- NaAlAsI (Fmmm), -1% biaxial strain in the (010) plane: GGA-PBE largest Na–ligand distance in the first coordination shell 3.483 Å, out-of-plane strain normal to (010) 0.452 %
- Ba1 O6 Sr1 Ti1 Zr1 (Pmmm, no. 47): r²SCAN formation energy from the elements -3.49 eV per atom
- Pb2TeS (P4/mmm), +5.4% shear strain between [110] and [001]: HSE calculated minimum vertical band gap 0.499 eV
- As2 Cu3 I2 Ta1 (Imm2, no. 44): PET-OMat-S (machine-learned potential) V/N 25.9 Å³ per atom
- Cd1 Pb2 S2 Se1 (P3m1, no. 156): LDA softest optical mode frequency at q = 0 (negative if unstable) 51.98 1/cm
- Al2 S1 Se1 (P6₃mc, no. 186): PBEsol+D3 formation energy from the elements -0.82 eV per atom
- I1 Mg2 Mo1 N2 (P6̄m2, no. 187): PW91 calculated energy gap 0.00 eV
- C3 Ge4 Pb1 (P3m1, no. 156): PET-OMAD-S (machine-learned potential) incompressibility 96 GPa